Calculated properties

At the HSE06 + one-dimensional multiphonon theory level, C_O in β-gallium oxide (space group C2/m) (O site with 3 Ga ligands, mean bond length 1.87 Å, net spin moment 1 μB when the charge is +5 and 0 μB when it is +4) (remark: it has rearranged away from the named sites; the same atoms are lower as another defect; an unsure charge correction; one vibration describes it poorly; other routes probably dominate; depends on where the coupling is taken; such values missed their lab check badly, and real capture can be far faster) shows a direct multiphonon-emission cross section for conduction-band electron capture at 300 K, q = +5 of 2.9e-19 cm², a direct multiphonon-emission cross section for conduction-band electron capture at 150 K, q = +5 of 2.2e-19 cm², a direct multiphonon-emission cross section for conduction-band electron capture at 450 K, q = +5 of 7.7e-19 cm², an electron capture coefficient Cn at 300 K by direct multiphonon capture, initial charge state +5 of 6.4e-12 cm³/s and an activation energy of the electron capture cross-section near 300 K, charge state +5 of 0.04 eV.
At the HSE06 (partly with r2SCAN force constants) + T-matrix and Boltzmann transport level, P_O in indium gallium zinc oxide (space group R3m) (BTE-RTA, 300 K, ordered crystal model, O site in a 3 Ga/1 Zn coordination shell, defect charge q = -1, N_def = 1×10^20 cm^-3, phonon-electron scattering omitted) (remark: the same calculation in r2SCAN missed its lab check on dopants that give free carriers; the defect's scattering is probably a little low; the real, disordered material conducts heat much less well) shows a frequency below which phonons contribute 50% of κL of 1.3 THz and a Λph at 50% cumulative κph of 240 nm.
At the transition-state theory on ωB97M-V//PBE0-D3(BJ) level, the gas-phase reaction GeBr4 + H2S → GeBr3(SH) + HBr (remark: not checked against measurements; the barrier from the reactants' complex may be much higher) shows a log10(k′/s⁻¹), with k′ the pseudo-first-order rate constant at 100 Pa co-reactant and 200 °C of -12.0, a log10(k′/s⁻¹), with k′ the pseudo-first-order rate constant at 100 Pa co-reactant and 300 °C of -9.4 and a log10(k′/s⁻¹), with k′ the pseudo-first-order rate constant at 100 Pa co-reactant and 400 °C of -7.5.
At the r2SCAN-D4/SMD//B3LYP-D4 with no outer waters level, the aqueous conversion of [Cr(C2H4O7P2)(H2O)4]⁻ (octahedral, quartet, ligand bound by 2 phosphoryl O, protonated at alcohol O) to [Cr(C2H5O7P2)(OH)(H2O)3]⁻ (octahedral, quartet, ligand bound by 2 phosphoryl O, protonated at alcohol O and phosphoryl O) (balanced by liquid water; ligand, in any protonation state: 1-hydroxyethane-1,1-diphosphonate) (remark: not checked against measurements) shows a standard-state Gibbs free energy change (25 °C) of -4.3 kJ mol⁻¹.
According to r2SCAN with HSE06 band edges, Pᵢ in monoclinic zirconia (space group P2₁/c) (at the chemical-potential limit giving the lowest formation energy, Δμ(P) = 0 eV (elemental reference)) (remark: a lower state may be missing; an unsure finite-size correction; not checked against measurements) has a defect formation energy of the +5 charge state for EF at the valence band edge of -10.24 eV and a defect formation energy of the +4 charge state for EF at the valence band edge of -7.03 eV.
According to RPBE//rev-vdW-DF2, the reaction SiHCl3* → SiCl3* + H* on Rh(111) (remark: it probably has a faster way to split; no saddle, as the path falls straight to the products; the reactant is unbound in this method, so this means little; the top lies below the separated reactants or products) has an energy of the highest point on the proposed path relative to the adsorbed reactant of -0.11 eV.
According to RPBE//rev-vdW-DF2, NH₃ on O-precovered Ru(0001) (11.8 O/nm²) (A = 1.02 nm²) (remark: the same calculation in rev-vdW-DF2 missed its lab check on clean surfaces) has an Ead (negative = bound) of -1.07 eV and a change in adsorption energy relative to the clean surface (positive = weaker binding) of -0.42 eV.
According to r2SCAN, an O vacancy with added H near the interface of amorphous HfO2 on amorphous In3GaZn2O8 (0.5 Å into the amorphous In3GaZn2O8 from interface 1) (remark: one site in one model; a lower structure may be missing; the passivant doesn't stay bonded at the defect; not checked against measurements) has an Eb (positive if bound) vs. interstitial H 6.3 Å into amorphous In₃GaZn₂O₈, EF at the valence band maximum of amorphous In₃GaZn₂O₈ of -0.33 eV and an Eb (positive if bound) vs. interstitial H 6.3 Å into amorphous In₃GaZn₂O₈, EF at mid-gap of amorphous In₃GaZn₂O₈ of -0.33 eV.
At the PBEsol on rescaled r2SCAN geometries level, an extra O atom in amorphous Mo2C (in one cell, at the most stable site, with nearby atoms Mo 2.05, Mo 2.05, Mo 2.06, Mo 2.06, Mo 2.25 Å away, without zero-point energy) (remark: not checked against measurements; a learned potential made the glass) shows a solution energy per atom at the energetically most favourable site, relative to spin-triplet O₂(g) of -2.49 eV.
At the scalar-relativistic r2SCAN level, an isolated neutral Mo–W atom pair (lowest state found, referenced to the free atoms) (remark: not checked against measurements; lacks spin-orbit coupling, which matters here) shows a V(r = 1.8 Å) of -2.045 eV and a V(r = 2 Å) of -3.188 eV.
According to rev-vdW-DF2 on r2SCAN+rVV10 geometries, the reaction Si-H + H2S → Si-SH + H2 of one molecule with one Si-H bond in hydrogenated amorphous silicon nitride (SiN:H) with 20% H (modelled as Si44N62H26) (lowest found in a search over such bonds) (remark: the same calculation in r2SCAN+rVV10 missed its lab check on reaction energies; the glass is a bond-switching model) has a net reaction energy (zero at infinitely separated molecule and glass, byproduct evolved as free gas, exothermic negative) of -0.95 eV.
At the HSE06 level, Gd,Ga-codoped t-ZrO₂ (P42/nmc) with 6.25% Gd and 6.25% Ga on the cation sublattice and 3.12% of O sites vacant for charge compensation (zero pressure, one Zr₂₈Gd₂Ga₂O₆₂ SQS) (remark: not checked against measurements; 4f levels left out) shows a theoretical band-gap energy (counting any defect levels) of 5.57 eV.
According to PBEsol, perovskite SrTiO3 with 1 Hf for Ti in 4 formula units ((001) film at -2% biaxial strain, space group P4, pseudocubic axes a ≤ b) (remark: not checked against measurements; for one orientation of the dopants; the cell is polar, so this may be a frozen ferroelectric's response; omits the quantum motion that keeps real SrTiO3 non-polar; includes local shifts around the defects) has an ionic polarisation (point-charge model, formal valences) of 11.7 μC/cm².
At the PBEsol + Landauer transport level, the fcc Cu(111) / L10 TiAl(101) junction (from bottom to top, interface supercell of 18:7 surface cells, strain no more than 1%, close-packed rows 19° off those of the crystal before) (remark: the same calculation in r2SCAN missed its lab check on sharp joins of pure metals; an idealized interface; its magnetic state is unsure) shows an AR_↑ of 2.20 fΩ m² and a RA_↓ of 2.20 fΩ m².
According to LDA, antipolar orthorhombic (Pbca) ZrO₂ doped with 18.8 cat.% Yb, charge-compensated by oxygen vacancies on 4.69% of the O sites (zero pressure, one Zr₂₆Yb₆O₆₁ SQS) (remark: not checked against measurements; a more distorted form of the stress-free antipolar phase is lower) has a shortest pseudocubic lattice parameter of 5.075 Å, an intermediate pseudocubic lattice constant of 5.078 Å and a longest cell edge in the pseudocubic setting of 5.163 Å.
According to r2SCAN with HSE06 band edges, In_Nb in B-niobium pentoxide (each chemical potential set to the energy per atom of the pure element) (remark: not checked against measurements) has a defect formation energy at mid-gap of 6.17 eV and an energetically most favorable charge state, Fermi level halfway between VBM and CBM of -2 e.
At the r2SCAN level, La–Sc co-doped polar o-phase Hf₀.₅Zr₀.₅O₂ (Pca2_1) with La on 6.25% and Sc on 6.25% of cation sites, compensated by vacancies on 3.12% of O sites (stress-free, one Hf₁₄Zr₁₄La₂Sc₂O₆₂ SQS, monodomain, 1 = long axis, 3 = polarization direction with fluorite as the nonpolar reference) (remark: not checked against measurements; the polar phase is strongly distorted) shows an elastic stiffness constant C44 of 70 GPa, an elastic stiffness constant C55 of 53 GPa and an elastic stiffness constant C66 of 86 GPa.
At the RPBE//rev-vdW-DF2 level, the reaction Ru(acac)(CO)2* → Ru(acac)(CO)* + CO* on Ru/Si-terminated CsCl-type RuSi(110) (acac: acetylacetonate) shows a reaction barrier measured from the adsorbed reactant of 0.04 eV.
At the PBEsol (partly with r2SCAN force constants) + T-matrix and Boltzmann transport level, Li on Ge's site in diamond-cubic Ge (space group Fd-3m) (charge -3, Li relaxed off the site, like an interstitial beside a vacancy, no free-carrier scattering) (remark: the same calculation in r2SCAN missed its lab check on dopants that give free carriers; rough, as its electronic state depends on the k-points; the host's gap nearly or wholly closes in this functional; rough, as a distortion around the defect is nearly unstable; the force constants are rough; sensitive to a small gap between the defect's levels) shows a kL (300 K, defect conc. 1e17 cm⁻³) of 49.7 W/m-K, a κph (T = 300 K, n_def = 1 × 10¹⁸ cm⁻³) of 48.0 W/m-K, a lattice thermal conductivity (LTC) with 1 × 10^19 defects/cm^3 at T = 300 K of 37.9 W/m-K and a κL at 300 K with 1 × 10²⁰ defects/cm³ of 17.9 W/m-K.
At the rev-vdW-DF2 level, *SiCl₃I → *SiCl₃ + *I on C54-TiSi₂(111) (Si-terminated) (remark: this method missed its lab check) shows a reaction barrier measured from the adsorbed reactant of 0.22 eV and an apparent activation energy relative to the gas-phase reactant of -0.25 eV.
At the r2SCAN on r2SCAN+rVV10 geometries level, intact adsorbed CHF3 on amorphous HfO2 with 6.7 OH per nm² (coverage 0.84 per nm²) (remark: one small patch, and a learned potential made the glass) shows an adsorbate-induced vacuum level shift relative to the adsorbate-free surface of 0.15 eV.
At the r2SCAN+rVV10 level, dicarbonyl(methylcyclopentadienyl)(nitrosyl)molybdenum adsorbed on 2×1-reconstructed Si(100) with both atoms of each dimer terminated by one H apiece (supercell area of 1.18 nm²) shows a Δμz of the cell on adsorption, with z along the outward normal and positive meaning positive end outward of 0.17 e Å, a zero-point energy correction to the adsorption energy of 0.01 eV and an entropy change on adsorption (harmonic approximation, 250 °C, 1 bar) of -188 J/(mol K).
At the r2SCAN level, cleavage fracture on (211) planes in barium fluoride (space group Fm3̄m) (fluorite phase, cleavage across a 1.26 Å interlayer gap, exposing barium and fluorine on each face) (remark: on a k-mesh that may miss the band edges) shows a theoretical bandgap at a rigid opening displacement of 1.05 Å of 6.16 eV, a theoretical bandgap at a rigid opening displacement of 1.4 Å of 5.71 eV, a theoretical bandgap at a rigid opening displacement of 1.9 Å of 5.17 eV, a theoretical bandgap at a rigid opening displacement of 2.6 Å of 4.64 eV and a theoretical bandgap at a rigid opening displacement of 3.6 Å of 4.25 eV.
At the r2SCAN+rVV10 level, an MFM capacitor at V = 0 (film: Pca21 Hf₀.₅Zr₀.₅O₂ (001), both electrodes: W (110)) (8 cation planes thick, ordered alloy, bcc W strained to fit the film, abrupt single-domain model, polarization counted from cubic fluorite, with Y in place of all the outermost cations and 1/2 O removed for each outermost cation at its top interface, polarized toward the top interface, at the interface that the polarization points toward) (remark: not checked against measurements; the film reconstructed here) shows a d_int (last cation plane of the film to first plane of the electrode) of 2.79 Å, an out-of-plane buckling of the electrode's atomic layer adjacent to the film of 0.39 Å, a Q_Bader/A of the electrode's nearer half of -1.43 e/nm², a mean Bader charge on the outermost oxygen atoms of the film of -1.31 e and a maximum protrusion of film oxygen beyond the film's outermost cations of 1.37 Å.
According to r2SCAN+rVV10, a P atom (bonded to 3 H, and to Ta of the surface) of intact adsorbed PH3 on bare cubic TaN(100), distorted (coverage 0.65 per nm²) (remark: the thin slab distorts; the surface is metastable, as it has a lower form) has a P–H bond length of 1.41 Å, an adsorbate–substrate bond distance d(P–Ta) of 2.58 Å and a height above the topmost non-hydrogen atom of the adsorbate-free surface of 1.9 Å.
At the PBEsol + harmonic transition-state theory on rescaled r2SCAN geometries and vibrations level, Br migration by the interstitial mechanism in Ir (space group Fm-3m) (under 1 bar each of HBr and H2, as if the solution stayed dilute and no compound formed) (remark: not checked against measurements; the small cell strains the interstitial, raising its energy; the small cell strains the saddle, raising its energy) shows a log10 permeability in atoms/(m·s) at 100 °C of -155.7, a log10 permeability in atoms/(m·s) at 400 °C of -78.7 and a log10 permeability in atoms/(m·s) at 800 °C of -42.8.
At the transition-state theory on PBEsol with r2SCAN+rVV10's prefactor level, an isolated Mo atom adsorbed at the B-type ledge of Cu(111) (triangular microfacet geometry) (remark: the same calculation in r2SCAN+rVV10 missed its lab check on barriers; the adatom is metastable, as it's lower once it enters or rearranges the surface) shows a hopping rate per path for step descent at 25 °C of 1.3 s⁻¹, a hopping rate per path for step descent at 100 °C of 330 s⁻¹, a hopping rate per path for step descent at 250 °C of 190000 s⁻¹ and a hopping rate per path for step descent at 400 °C of 6.3e+06 s⁻¹.
At the HSE06 on r2SCAN geometries level, an O atom (bonded to 3 In and 1 Zn at 1.95 to 2.47 Å) in amorphous In-Zn-O with In:Zn = 5:1 (pristine, quenched model 1) (remark: such values missed their lab check; a learned potential made the glass) shows a C_Q(¹⁷O) of -3.31 MHz.
At the HSE06 on r2SCAN geometries level, a Ga atom (bonded to 4 O; 3.80 Å from the defect) at an O vacancy holding two H (charge 0; as two H on metals; the missing O was bonded to 2 In, 1 Ga and 1 Zn; nearest metals Zn at 1.9 Å, Ga at 2.1 Å, In at 2.5 Å, In at 3.1 Å and In at 3.6 Å) in amorphous In-Ga-Zn oxide (In:Ga:Zn = 3:2:1) (remark: such values missed their lab check; a learned potential made the glass) shows a C_Q(⁷¹Ga) of 29.8 MHz.
According to rev-vdW-DF2, CHNH₂* dissociation into NH₂* and CH* on the Hf/N-terminated HfN(100) surface (remark: the program warned about an electronic state) has a stretched C-N bond length in the TS geometry (bond breaking) of 2.05 Å, an abs(ν_imag) at the TS, rigid slab of 412 1/cm, a net QTAIM charge on the adsorbate in the transition state of -0.51 e and a ZPVE correction to the forward barrier height of -0.07 eV.
According to HSE06 on r2SCAN+rVV10 geometries, the polar Pca2₁ phase of Hf₀.₅Zr₀.₅O₂ with 6.25 cat.% Ga and F on 3.12% of anion sites (zero stress, one Hf₁₅Zr₁₅Ga₂O₆₂F₂ SQS supercell, best unconstrained minimum-energy path found for switching 32 f.u.) (remark: not checked against measurements) has a barrier height for polarization switching of 41.7 meV per formula unit.
According to PBEsol, the band of the O-C stretch of CH3 bonded to O (3 modes per cell) at the reacting site after the step N-H* + Hf(OMe)4 → N-Hf(OMe)3* + MeOH on β-Si₃N₄(0001) with NH₂ and NH coverages of 6.0 and 6.0 nm⁻² (simulation cell of 1.5 nm²) (remark: not checked against measurements; the product may have lower forms) has an infrared band strength per cell for out-of-plane polarisation of 22 km/mol.